Calculated properties

Crystal, Space group, Case, Theory, Remark, Result
Ag6Cu3Al2In, C2/m, -, r2SCAN+D3(BJ)-ATM, -, density of states within about 0.4 eV of the Fermi energy 0.291 states/eV per atom
Sr4AuZn3, Pmm2, "neutral Zn vacancy (site 3 of 3), 32-atom cell", optB88-vdW, -, density of states within about 0.4 eV of the Fermi energy 0.809 states/eV per atom
Ir₃PtNi₄Si₈, "Pm, no. 6", "neutral Si vacancy (VSi) (site 6 of 8), cell size N_atoms = 32", mBEEF, -, density of states within about 0.4 eV of the Fermi energy 0.315 states/eV per atom
Hf₂VMo₃Si₃, "Amm2, no. 38", -, BEEF-vdW, -, density of states within about 0.4 eV of the Fermi energy 0.833 states/eV per atom; mixing energy relative to HfMoSi and VMoSi in the P6̄2m structure 25.29 meV/atom
corundum-type Ti2O3, R-3c, "Re substituting for Ti, 1 in 16", HSE06, -, density of states within about 0.4 eV of the Fermi energy 0.156 states/eV per atom
Hf₅Ti₅Ge₆, "Amm2, no. 38", "neutral interstitial O atom (Oᵢ), cell size N_atoms = 32", TASK, -, density of states within about 0.4 eV of the Fermi energy 0.475 states/eV per atom
Ni₂Ge, "P6₃/mmc, no. 194", -, PBEsol, -, density of states within about 0.4 eV of the Fermi energy 0.566 states/eV per atom
epsilon-Ti₂N, "P4₂/mnm, no. 136", -, r2SCAN+SOC, -, density of states within about 0.4 eV of the Fermi energy 0.469 states/eV per atom
W₂AlInO₈, "C2/c, no. 15", -, PBEsol, -, density of states within about 0.4 eV of the Fermi energy 0.416 states/eV per atom; mixing energy relative to WAlO₄ and WInO₄ in the I41/a structure 21.71 meV/atom
MgSn3, I4/mmm, "neutral Sn vacancy (site 2 of 2), 32-atom cell", r2SCAN+SOC, -, density of states within about 0.4 eV of the Fermi energy 0.482 states/eV per atom
ZrTaSn₂S₈, "P2/m, no. 10", -, r2SCAN, -, density of states within about 0.4 eV of the Fermi energy 0.235 states/eV per atom
V₃B₂, "P4/mbm, no. 127", "vanadium-site Y (Y_V) (12-fold site), 1 in every 18 substituted", HSE06, -, density of states within about 0.4 eV of the Fermi energy 0.340 states/eV per atom
MgLaPd2Zn, I-4m2, "neutral Mg-on-Zn antisite, 25-atom cell", PBEsol, -, density of states within about 0.4 eV of the Fermi energy 0.493 states/eV per atom
ScBiRu₂O₆, "R3, no. 146", "Sc-site Al (AlSc), 1 in every 4 substituted", HSE12, "doubtful: the average over energy may be far from the value at the Fermi level itself, and can even change the other way", density of states within about 0.4 eV of the Fermi energy 0.216 states/eV per atom
NbTi₃O₈, "Cm, no. 8", "O-site F (FO) (site 3 of 8), 1 in every 24 substituted", PBEsol, -, density of states within about 0.4 eV of the Fermi energy 0.594 states/eV per atom
Hf₂TiRu, "P4/mmm, no. 123", -, BEEF-vdW, -, density of states within about 0.4 eV of the Fermi energy 1.173 states/eV per atom